The etch step *Ti + *OH + HCl(g) + H2O(g) → *Ti-Cl + H2O(g) + H2O(g) (HCl turning OH into H2O, with H2O as the proton's relay) on hydroxylated anatase TiO2(001), with 4.7 terminal OH per nm² (1.28 nm² cell) was studied in r2SCAN+rVV10 (remark: the saddle covers only a later part of the step), where its r(Ti-Cl) at the TS, bond formed equals 3.11 Å, its O-H distance at the transition state (a bond that the reaction forms, shorter of two) equals 1.03 Å, its O-H distance at the transition state (a bond that the reaction forms, longer of two) equals 1.43 Å, its interatomic Cl-H distance in the activated complex (bond cleaved by the reaction) equals 1.90 Å, its interatomic O-H distance in the activated complex (bond cleaved by the reaction) equals 1.05 Å and its interatomic O-Ti distance in the activated complex (bond cleaved by the reaction) equals 1.82 Å.